Computed values

[r2SCAN+SOC] HfCSe₄ (C2/m) (remark: doubtful: it includes the strain energy of another functional's geometry): formation energy per atom = -0.14 eV/atom
[revPBE] Hf3ZrO8 (P-43m): formation energy per atom = -3.30 eV/atom
[PBE+U] EuSmCo₅Zn₂ (R-3m): formation energy per atom = -0.06 eV/atom
[DFT-r2SCAN] Pb₂HfTiO₆ (Amm2) (remark: doubtful: it includes the strain energy of another functional's geometry): formation energy per atom = -2.73 eV/atom
[DFT-r2SCAN] RhNi₃CuAl₅ (P4mm): formation energy per atom = -0.70 eV/atom
[PET-OMat-S (machine-learned potential)] WMo3Te8 (Imm2) (remark: doubtful: it includes the strain energy of another functional's geometry): formation energy per atom = -0.22 eV/atom
[WC] GaP (R-3m) (remark: doubtful: it includes the strain energy of another functional's geometry): formation energy per atom = -0.28 eV/atom; vs measured: GaP (cubic, F-43m): formation enthalpy -102 kJ/mol
[PET-OMat-S (machine-learned potential)] WN (P6₃mc): formation energy per atom = -0.17 eV/atom; vs measured: WN (phase not stated): formation enthalpy -24 kJ/mol